Relaxed structures from a DFT study of randomly placed Re atoms on Al sites in Al3Sc (Pm-3m); 12.0 per 100 lattice sites, or 16% of the Al sites

They can include metastable forms, forms that only their symmetry keeps from distorting, and reference structures, such as a clean host or a free molecule. Many lattices were held, and may come from another functional. Learned potentials proposed many of the starting structures, and made any amorphous part.

A periodic cell (131 Al, 25 Re and 52 Sc atoms), relaxed in PBEsol with the lattice free:
208
Lattice="-0.0122 8.1477 -12.1333 -0.0006 12.207 8.0792 16.1676 -0.008 0.0109" pbc="T T T"
Al 10.134 8.033 -10.071
Al 6.047 8.12 -10.071
Al 14.139 8.118 -10.058
Al 3.989 10.139 -10.11
Al 16.078 10.123 -10.052
Al 1.987 8.048 -10.037
Al 12.202 10.127 -10.033
Al 8.079 10.164 -10.047
Re 1.987 6.078 -8.104
Re 10.123 6.064 -8.093
Re 14.124 10.145 -8.075
Sc 4.004 12.196 -8.063
Sc 12.14 12.217 -8.058
Sc 16.141 12.15 -8.071
Al 6.046 6.131 -8.014
Al 14.145 6.074 -7.982
Sc 0.003 8.13 -8.043
Sc 3.998 8.123 -8.036
Sc 8.119 8.096 -8.041
Sc 12.103 8.12 -8.023
Al 2.071 10.179 -7.986
Sc 8.092 12.236 -8.026
Al 6.1 14.229 -7.972
Al 10.09 10.142 -7.943
Al 6.003 10.173 -7.934
Al 10.023 14.314 -7.926
Re 2.013 4.065 -6.054
Al 0.209 6.084 -6.085
Al 3.789 6.072 -6.102
Al 8.291 6.115 -6.081
Al 11.95 6.115 -6.078
Al 14.156 8.26 -6.076
Al 12.109 10.117 -6.093
Al 14.127 12.078 -6.087
Al 16.056 14.216 -6.099
Re 10.182 16.378 -6.09
Al 14.125 16.764 -6.12
Al 6.069 4.107 -6.047
Re 10.122 8.116 -6.042
Al 5.976 8.207 -6.016
Al 2.048 8.29 -6.013
Al 8.169 10.078 -6.03
Re 4.033 10.198 -5.994
Al 16.128 10.154 -6.047
Al 2.04 12.044 -5.979
Al 6.046 12.203 -6.017
Al 10.057 12.391 -5.982
Al 4.074 14.249 -6.017
Al 12.004 14.314 -5.989
Al 2.016 16.206 -6.043
Al 6.061 16.21 -6.045
Re 8.007 14.261 -5.867
Al 10.105 18.347 -4.163
Al 2.022 18.368 -4.158
Sc 4.008 4.079 -4.051
Sc 16.151 4.083 -4.064
Al 10.111 6.148 -4.052
Al 14.145 6.116 -4.11
Al 10.112 10.078 -4.129
Sc 16.142 12.238 -4.051
Re 6.155 14.229 -4.147
Sc 4.056 16.287 -4.061
Sc 16.113 16.289 -4.072
Sc 8.125 16.355 -4.076
Al 6.052 18.339 -4.074
Sc 8.062 4.081 -4.022
Sc 12.137 4.07 -4.012
Al 2.065 6.043 -3.998
Al 5.961 6.118 -3.988
Sc 0.01 8.123 -4.023
Sc 8.085 8.084 -4.04
Sc 12.124 8.117 -4.028
Sc 3.99 8.165 -4.027
Al 6.019 10.199 -4.041
Sc 8.129 12.148 -4.016
Sc 4.06 12.232 -4.033
Sc 12.094 12.186 -4.048
Sc 12.19 16.409 -4.041
Re 14.171 18.35 -3.959
Re 1.943 10.192 -3.93
Al 14.172 10.181 -3.917
Al 14.133 14.23 -3.866
Al 1.956 14.282 -3.914
Re 10.142 14.32 -3.947
Re 12.006 14.272 -2.211
Al 0.099 1.947 -2.075
Al 3.898 1.945 -2.051
Al 8.173 2.03 -2.062
Al 12.023 2.041 -2.073
Al 10.101 3.978 -2.053
Re 0.111 10.192 -2.134
Al 4.041 10.281 -2.068
Al 1.951 12.235 -2.075
Re 6.096 12.252 -2.101
Al 10.129 12.302 -2.058
Al 4.2 14.236 -2.092
Al 8.023 14.232 -2.133
Al 6.088 16.262 -2.096
Al 14.159 16.273 -2.059
Al 2.044 4.108 -1.978
Al 5.975 4.136 -1.998
Al 14.153 4.087 -2.003
Al 0.062 6.067 -1.97
Al 8.106 6.08 -1.993
Al 12.133 6.096 -1.98
Al 5.968 8.063 -2.018
Al 10.108 8.149 -1.96
Al 2.039 8.169 -2.036
Al 14.208 8.219 -1.997
Al 12.109 10.148 -2.02
Al 8.007 10.182 -2.033
Al 14.178 12.241 -2.021
Re -0.003 14.286 -2.041
Al 1.945 16.318 -2.008
Al 10.136 16.288 -2.006
Al 0.008 18.338 -2.033
Al 3.923 18.316 -1.996
Al 8.189 18.305 -1.976
Al 12.137 18.347 -1.975
Re 3.877 6.108 -1.866
Al 14.122 14.254 -0.207
Al 2.008 1.91 -0.101
Al 14.144 2.007 -0.1
Re 2.109 6.093 -0.113
Al 5.98 6.101 -0.067
Sc 0.06 8.161 -0.06
Al 6.043 10.24 -0.12
Sc 0.016 12.257 -0.055
Al 6.068 14.235 -0.084
Al 10.142 14.225 -0.096
Al 1.983 14.295 -0.071
Sc 8.064 0.008 0.015
Al 6.056 2.031 -0.015
Al 10.117 2 0.043
Sc 0.012 4.006 -0.028
Sc 4.018 3.992 0.037
Sc 12.137 4.03 0.023
Sc 8.09 4.051 0.044
Al 10.125 6.097 0.039
Sc 8.06 8.139 0.003
Sc 4.027 8.219 0.043
Al 1.986 10.191 -0.037
Sc 4.064 12.249 -0.044
Sc 8.053 12.217 -0.027
Sc 12.115 12.223 -0.025
Sc 0.004 16.28 0.005
Sc 4.017 16.309 -0.006
Sc 8.083 16.313 0.024
Sc 12.091 16.267 -0.011
Al 14.179 6.142 0.105
Sc 12.179 8.166 0.088
Al 10.141 10.191 0.069
Al 14.184 10.156 0.058
Al 0.101 6.144 1.925
Al 2.019 12.21 1.946
Al 1.982 4.059 1.972
Al 3.826 6.126 1.969
Al 8.104 6.108 2.037
Al 12.239 6.094 2.018
Re 1.995 8.144 1.977
Al 6.073 8.076 2.037
Al 10.133 8.234 2.007
Al 0.087 10.088 2.026
Al 3.946 10.154 2.01
Al 8.055 10.183 2.02
Al 6.038 12.255 2.007
Al 14.081 12.251 1.991
Al 0.115 14.304 2.016
Al 3.925 14.31 1.996
Al 14.108 16.215 2.009
Al 14.165 3.926 2.073
Al 6.054 4.089 2.066
Al 10.134 4.052 2.07
Re 14.284 8.156 2.067
Re 12.162 10.225 2.075
Al 10.136 12.199 2.073
Al 8.176 14.258 2.06
Al 11.987 14.261 2.087
Al 10.103 16.23 2.051
Re 14.056 10.095 3.668
Al 14.213 6.117 3.882
Al 1.993 6.089 3.991
Sc 0.055 8.098 4.044
Sc 3.989 8.094 3.998
Sc 12.136 8.07 3.998
Al 10.16 10.129 3.995
Al 2.025 10.171 4.014
Sc 4.025 12.196 4.011
Sc 8.031 12.246 4.014
Sc 12.096 12.243 4.037
Sc 16.129 12.169 3.976
Al 2.002 14.234 4.022
Al 14.173 14.242 4.047
Sc 8.08 8.134 4.078
Al 6.032 10.155 4.064
Re 10.072 14.24 4.053
Al 5.998 14.265 4.052
Re 11.945 10.105 6
Al 0.084 10.238 6.025
Al 3.941 10.207 6.029
Al 8.177 10.178 6.025
Al 14.06 11.761 5.989
Re 1.999 12.172 5.99
Al 10.114 12.236 5.975
Al 6.071 12.231 6.052
Sc 12.152 12.13 8.03
Sc 16.132 12.172 8.042
Sc 4.043 12.193 8.061

A periodic cell (131 Al, 25 Re and 52 Sc atoms), relaxed in PBEsol with the lattice free:
208
Lattice="-12.1156 -8.1115 -4.0535 -8.0728 4.0511 12.1572 -4.0457 12.185 -8.1216" pbc="T T T"
Re -14.275 4.134 -10.152
Al -12.211 6.093 -10.211
Al -14.16 6.106 -8.178
Re -14.2 2.074 -8.115
Sc -12.181 4.055 -8.148
Al -10.146 6.079 -8.134
Sc -12.141 8.115 -8.126
Sc -8.087 8.098 -8.125
Al -6.073 10.111 -8.088
Al -14.12 -2.035 -7.977
Sc -16.194 4.093 -8.039
Re -12.117 -1.994 -6.082
Al -14.092 0.018 -6.138
Al -10.166 -0.041 -6.083
Al -16.139 1.977 -6.106
Al -8.125 2.012 -6.078
Al -12.268 2.058 -6.131
Al -14.175 3.969 -6.107
Al -10.14 4.006 -6.082
Al -18.208 4.102 -6.081
Al -12.187 6.041 -6.111
Al -8.095 6.067 -6.068
Al -6.086 8.138 -6.097
Al -14.095 8.238 -6.059
Al -10.157 8.194 -6.088
Al -5.992 12.269 -6.121
Al -16.099 6.108 -6.028
Al -8.238 10.203 -6.027
Al -3.936 10.187 -6.029
Al -18.171 2.006 -4.163
Sc -12.11 -4.022 -4.113
Al -14.075 -2.025 -4.113
Sc -16.158 0.028 -4.058
Sc -12.121 0.015 -4.066
Al -6.052 2.018 -4.085
Sc -4.047 4.019 -4.054
Al -18.182 6.141 -4.056
Sc -12.14 8.012 -4.091
Sc -8.177 8.138 -4.091
Al -14.006 10.138 -4.08
Re -10.274 10.138 -4.086
Sc -8.136 12.185 -4.087
Al -10.172 -2.057 -4.042
Sc -8.107 0.007 -4.03
Al -10.08 2.032 -3.954
Sc -8.084 4.026 -4.04
Sc -16.16 4.101 -4.032
Sc -12.123 4.088 -4.018
Sc -4.073 8.131 -4.027
Sc -16.155 8.15 -4.046
Al -14.137 2.115 -3.949
Al -10.107 6.074 -3.903
Al -6.091 6.129 -3.941
Al -6.107 10.094 -3.932
Al -14.096 6.065 -3.845
Re -14.051 -4.162 -2.138
Al -15.996 -2.057 -2.095
Re -11.848 9.988 -2.089
Al -8.189 10.058 -2.072
Al -10.1 12.062 -2.055
Re -11.906 -6.123 -2.014
Re -10.242 -4.144 -2.024
Al -12.111 -2.11 -1.993
Al -8.183 -2.119 -2.041
Al -14.103 0.001 -2.036
Al -10.073 0.032 -1.98
Al -6.099 0.136 -2.037
Al -16.083 2.114 -2.03
Al -12.118 2.087 -1.974
Al -6.09 3.88 -2.015
Al -18.192 4.104 -2.02
Re -14.068 4.103 -1.987
Al -10.074 4.091 -1.985
Al -1.978 4.088 -2.011
Al -20.236 6.11 -2.028
Al -16.102 6.075 -2.027
Al -4.149 6.149 -2.01
Re -12.04 6.171 -1.978
Al -8.041 6.215 -2.041
Re -10.193 8.056 -1.977
Re -6.12 8.147 -2.03
Al -18.208 8.216 -1.968
Al -14.045 8.205 -2.013
Al -16.271 10.155 -1.993
Re -8.2 2.014 -1.896
Al -3.88 2.04 -1.916
Al -14.09 -6.054 -0.156
Sc -16.107 -4.051 -0.158
Al -10.105 14.264 -0.155
Al -14.122 2.104 -0.078
Re -9.929 2.054 -0.149
Al -14.142 6.063 -0.073
Al -14.153 -2.078 -0.021
Al -10.06 -2.104 -0.011
Sc -8.041 -0.082 0.037
Sc -16.14 -0.004 -0.025
Sc -12.092 0.013 -0.004
Sc -4.027 -0.024 0.039
Al -18.155 2.045 -0.009
Al -6.108 1.989 0.043
Sc -20.219 4.066 -0.018
Sc -16.143 4.094 -0.005
Sc -12.076 4.102 -0.025
Sc -8.05 4.146 -0.016
Sc -4.02 4.073 0.006
Al -22.241 6.112 0.021
Al -10.034 6.157 -0.013
Al -6.1 6.17 -0.035
Sc -20.25 8.116 0.016
Sc -16.172 8.141 -0.011
Sc -8.063 8.131 0.032
Re -18.235 10.141 0.018
Al -14.015 10.126 0.004
Al -10.145 10.087 0.028
Sc -12.072 12.152 -0.044
Sc -8.079 12.22 -0.008
Sc -12.111 -4.089 0.054
Al -6.082 -2.002 0.116
Al -18.141 6.091 0.118
Sc -12.109 8.077 0.086
Re -1.913 2.081 0.156
Al -10.003 4.07 1.932
Al -16.27 10.163 1.937
Al -18.19 12.076 1.943
Al -14.197 -3.977 2.027
Re -16.281 -2.163 1.959
Al -12.1 -2.021 2.028
Al -18.112 -0.061 1.999
Al -14.177 -0.088 1.999
Al -10.032 -0.048 1.96
Re -6.024 0.074 2.018
Al -16.142 2.037 2.01
Al -11.969 2.018 1.964
Al -8.087 2.001 1.953
Al -4.02 2.006 1.951
Al -20.242 2.065 1.994
Al -18.133 4.156 2.017
Al -14.169 4.18 2.029
Al -6.123 4.248 1.96
Al -12.073 6.043 2.035
Re -16.127 6.127 2.012
Re -8.114 6.13 2.043
Al -6.087 7.986 2.046
Al -18.138 8.125 1.956
Al -14.158 8.112 2.029
Re -12.115 10.116 1.997
Al -8.028 10.183 2.005
Al -14.096 12.031 1.978
Al -10.147 12.051 2
Al -12.136 14.209 1.966
Re -8.002 -2.054 2.059
Al -22.253 4.104 2.078
Al -20.402 6.159 2.061
Al -10.08 8.121 2.066
Al -14.203 -2.025 3.947
Al -18.124 6.112 3.894
Al -14.092 10.108 3.932
Al -10.169 10.132 3.943
Al -18.144 -2.035 3.958
Sc -20.2 0.027 4.018
Sc -16.156 -0.006 4.034
Sc -12.097 -0.015 4.036
Sc -8.006 0.014 3.985
Al -14.107 2.023 4.033
Al -6.045 2.099 3.958
Sc -12.083 4.038 4.016
Sc -20.222 4.102 4.026
Sc -16.158 4.063 4.034
Sc -8.068 4.118 4.007
Al -14.134 6.087 4.038
Al -6.062 6.075 4.011
Sc -16.175 8.124 4.048
Sc -12.14 12.159 4.019
Sc -12.118 16.193 3.994
Sc -16.168 -4.053 4.089
Al -18.234 2.053 4.103
Al -10.039 2.07 4.115
Al -10.063 6.066 4.084
Sc -12.117 8.097 4.053
Sc -8.067 8.156 4.053
Al -18.228 0.081 6.031
Al -4.144 2.097 6.02
Al -8.03 2.152 6.029
Re -5.953 4.201 6.009
Re -12.05 5.964 6.049
Al -18.187 -3.999 6.058
Al -20.299 -2.031 6.099
Al -16.095 -2.026 6.147
Al -10 -0.182 6.058
Al -14.145 -0.104 6.128
Al -16.13 2.022 6.075
Al -12.005 2.038 6.051
Re -10.11 4.13 6.055
Al -14.099 4.167 6.064
Al -8.06 6.021 6.063
Al -14.083 7.979 6.068
Al -10.156 8.064 6.06
Al -12.134 10.157 6.106
Al -10.056 2.055 7.953
Al -10.118 6.059 7.979
Al -18.209 -2.034 8.149
Sc -16.192 -0.002 8.11
Sc -12.104 -0.011 8.081
Al -14.131 2.058 8.094
Sc -12.086 4.065 8.106
Sc -8.069 4.093 8.09
Al -12.113 2.009 10.128
Al -10.09 4.14 10.197

A periodic cell (131 Al, 25 Re and 52 Sc atoms), relaxed in PBEsol with the lattice free:
208
Lattice="-4.0207 12.095 -0.0059 -0.0023 0.0072 -16.3692 -16.1159 -4.0427 -0.0004" pbc="T T T"
Sc -12.071 0.037 -16.364
Sc -8.046 0 -16.36
Sc -4.065 -0.031 -16.364
Sc -0.007 0.025 -16.359
Sc -12.04 4.081 -16.363
Sc -8.043 4.079 -16.367
Al -10.077 -1.999 -16.338
Al -6.044 2.035 -16.342
Al -1.996 2.006 -16.304
Sc -3.985 3.995 -16.339
Sc -16.08 8.039 -16.35
Al -14.157 -2.001 -16.247
Al -14.027 2.041 -16.234
Al -14.165 6.063 -16.163
Al -10.052 8.091 -14.458
Al -6.069 -0.171 -14.358
Al -16.398 1.962 -14.38
Al -10.106 4.048 -14.376
Al -18.102 4.087 -14.4
Re -16.154 6.039 -14.35
Al -8.092 6.046 -14.407
Al -3.883 5.99 -14.379
Al -12.007 6.148 -14.369
Al -6.01 7.882 -14.407
Al -12.078 10 -14.382
Al -8.125 10.037 -14.438
Al -11.979 -2.039 -14.344
Re -16.236 -1.88 -14.327
Al -14.118 0.035 -14.337
Al -1.993 0.038 -14.334
Al -10.129 0.135 -14.31
Al -8.022 2.043 -14.326
Al -4.011 2.014 -14.297
Re -12.086 2.063 -14.323
Re -1.942 3.882 -14.306
Al -14.112 4.013 -14.336
Al -6.031 4.212 -14.342
Al -18.148 8.007 -14.34
Re -14.079 8.07 -14.336
Al -4.08 10.079 -14.309
Al -14.161 -1.993 -12.452
Al -14.146 6.085 -12.498
Al -10.059 -2.041 -12.413
Al -14.085 2.027 -12.415
Al -10.118 2.055 -12.382
Sc -8.011 8.061 -12.389
Sc -4.029 -0.091 -12.279
Sc -12.096 0.023 -12.302
Sc -8.048 0.013 -12.287
Sc -0.03 0.05 -12.294
Al -6.018 1.98 -12.29
Al -2.012 2.015 -12.334
Sc -16.151 4.049 -12.296
Sc -8.024 4.039 -12.264
Sc -4.005 4.004 -12.274
Sc -12.074 4.062 -12.29
Al -18.109 6.013 -12.31
Sc -16.12 8.055 -12.346
Sc -12.094 8.072 -12.261
Sc -4.044 8.092 -12.275
Sc -16.171 0.011 -12.246
Al -10.046 6.127 -12.189
Al -2.054 6.068 -12.235
Al -10.041 10.008 -12.228
Al -6.033 10.07 -12.228
Al -6.011 6.103 -12.124
Al -12.102 -2.019 -10.297
Al -14.148 -0.012 -10.278
Al -10.07 -0.003 -10.263
Re -18.161 4.065 -10.252
Al -14.093 4.073 -10.252
Al -18.155 8.118 -10.276
Re -7.974 9.838 -10.313
Al -5.986 -0.185 -10.215
Al -2.054 -0.117 -10.155
Al -12.11 2.045 -10.229
Al -8.028 2 -10.235
Al -3.915 1.964 -10.174
Al -16.246 2.071 -10.224
Al -10.046 4.026 -10.243
Al -6.011 3.989 -10.229
Al -16.23 6.014 -10.241
Al -11.993 6.129 -10.222
Al -3.976 6.15 -10.242
Al -8.044 6.212 -10.24
Al -14.15 8.051 -10.234
Re -6.035 8.216 -10.22
Al -4.019 10.04 -10.213
Al -12.066 10.051 -10.222
Al -16.265 -2.045 -10.144
Al -2.045 3.952 -10.142
Re -9.993 8.321 -10.104
Sc -12.111 0.025 -8.273
Al -18.149 2.089 -8.274
Al -18.119 6.022 -8.274
Al -10.037 6.138 -8.295
Al -6.015 6.092 -8.344
Sc -4.044 -0.216 -8.238
Sc -16.166 -0.019 -8.177
Sc -8.051 -0.037 -8.21
Al -10.068 2.013 -8.155
Sc -16.136 4.04 -8.189
Sc -12.087 4.049 -8.185
Sc -8.031 4.029 -8.202
Sc -4.028 4.06 -8.196
Al -14.135 6.058 -8.205
Sc -16.157 8.083 -8.177
Sc -12.169 8.083 -8.155
Sc -4.023 8.113 -8.169
Re -10.125 9.966 -8.228
Re -5.969 10.078 -8.155
Sc -4.039 12.081 -8.183
Al -14.092 -1.974 -8.117
Al -10.195 -2.005 -8.092
Al -14.145 1.963 -8.086
Al -5.958 1.989 -8.131
Sc -7.93 8.093 -8.119
Re -2.169 1.968 -8.024
Al -16.154 -1.981 -6.176
Al -7.986 -2 -6.177
Al -10.118 -0.083 -6.155
Al -2.078 -0.058 -6.188
Re -3.939 1.963 -6.24
Al -10.036 4.077 -6.168
Al -10.046 8.106 -6.17
Al -8.046 10.046 -6.163
Al -4.089 10.109 -6.16
Re -12.212 -1.868 -6.121
Re -14.028 -0.136 -6.142
Al -5.962 0.061 -6.15
Al -16.174 1.943 -6.079
Al -12.174 1.954 -6.139
Al -7.96 2.002 -6.107
Al -18.128 3.95 -6.058
Al -5.945 3.903 -6.082
Al -2.088 4.038 -6.129
Al -14.101 4.105 -6.077
Al -16.054 6.033 -6.056
Al -7.828 6.029 -6.117
Al -12.176 6.072 -6.103
Al -4.046 6.063 -6.065
Al -18.089 8.109 -6.108
Al -14.179 8.11 -6.06
Al -5.989 8.114 -6.078
Al -14.082 1.92 -4.204
Al -2.052 1.958 -4.192
Al -14.066 -1.978 -4.105
Al -10.105 -1.945 -4.052
Sc -16.142 -0.015 -4.084
Sc -8.012 0.007 -4.092
Sc -4.053 -0.006 -4.062
Re -5.998 1.973 -4.099
Sc -16.117 4.002 -4.085
Sc -12.057 4.039 -4.108
Sc -7.998 4.032 -4.125
Sc -4.03 3.956 -4.12
Re -14.074 6.04 -4.107
Re -5.931 6.02 -4.097
Re -2.091 6.026 -4.11
Al -10.036 6.068 -4.123
Sc -7.991 8.033 -4.084
Sc -20.127 8.05 -4.051
Sc -16.113 8.077 -4.077
Sc -12.09 8.063 -4.112
Sc -4.019 8.106 -4.076
Al -10.052 10.025 -4.09
Sc -12.06 -0.002 -3.996
Al -10.057 1.968 -4.015
Al -18.177 6.053 -3.983
Al -5.987 10.092 -3.93
Al -16.138 -1.999 -2.053
Al -16.308 2.039 -2.087
Al -8.014 1.972 -2.098
Al -4.125 2.001 -2.064
Al -14.081 4.078 -2.097
Al -6.01 4.071 -2.092
Al -2.067 4.142 -2.08
Al -15.993 6.028 -2.121
Al -4.032 6.016 -2.056
Al -12.07 6.052 -2.075
Al -14.079 7.951 -2.135
Al -5.941 7.989 -2.052
Al -11.953 -1.979 -1.989
Al -8.082 -1.979 -1.996
Al -1.979 -0.055 -2.021
Re -10.033 0.012 -2.025
Al -6.053 -0.033 -2.025
Al -14.132 0.072 -2.006
Al -11.963 2.001 -2.044
Al -18.219 3.987 -2.048
Al -10.017 4.192 -2.001
Al -7.906 6.052 -2.037
Al -18.147 7.973 -2.011
Al -10.057 8.014 -1.983
Al -8.167 10.044 -2.005
Re -3.997 10.071 -2.018
Sc -16.162 0.054 -0.06
Al -5.963 10.091 -0.143
Al -10.094 1.975 -0.007
Sc -16.136 3.995 -0.003
Re -5.954 6.002 -0.019
Re -2.083 6.039 -0.025
Al -18.131 6.05 -0.009
Re -10.062 6.093 -0.014
Sc -12.121 8.041 -0.017
Sc -7.995 8.027 -0.035
Sc -4.027 8.057 -0.009
Re -10.098 10.035 -0.032
